compound & space group & theory & remark & second-order non-linear optical coefficient d11 [pm/V] \\
\hline
NaCaAlF6 & No. 150 & r2SCAN & signs depend on the cell's orientation & 0.26 \\
Sr4Zn3F14 & No. 189 & r2SCAN & signs depend on the cell's orientation & -0.05 \\